First-principles data

Formula  Case  Functional  Remark  Result
mono-H-terminated Si(110), one H per top-layer Si  etch step (*Si)(*SiH)2SiI + I(g) → (*SiH)2SiI2 + *Si• (I• breaking the Si-Si back bond), surface area of 1.25 nm² per cell  RPBE//r2SCAN+rVV10  r2SCAN+rVV10 missed its lab check on barriers; semilocal DFT tends to lower or remove radicals' barriers; without the halogen atom's spin-orbit coupling  energy of the transition state relative to the isolated reactants 0.63 eV
amorphous Hf2Si2O5N2  reaction Hf-O + HBr → Hf-Br + H-O of one molecule with one Hf-O bond, at one 2.02 Å bond picked for a low transition state, with the attacked Hf bonded to 3 O and 2 N, and the leaving O to 1 Si and 1 Hf at an angle of 104° to the bond  r2SCAN+rVV10  barely checked against measurements; a learned potential made the glass; probably about 0.2 eV too low, to judge by coupled cluster on molecules; the search is unsure in glasses with a metal; the attacked bond doesn't fully break  energy of the transition state with respect to the separated reactants (free molecule and glass) 0.55 eV; barrier height from the molecule's lowest-energy configuration adjacent to the bond 0.14 eV